Compound & System & Theory & Remark & Binding energy of the occupied level numbered 37 from the HOMO, degenerate sets counted once [eV] \\
\hline
gaseous Ni(EtCp)(OH) & name: (ethylcyclopentadienyl)(hydroxo)nickel & G0W0@ωB97X-D3(BJ)//ωB97X-D3(BJ) & not checked against measurements & 28.9 \\